K3YU2S6 (C2/m) / r2SCAN+rVV10 / absolute local spin moment on U including SOC 2.40 Bohr magnetons / net spin magnetic moment including spin–orbit interaction 5.77 μB per formula unit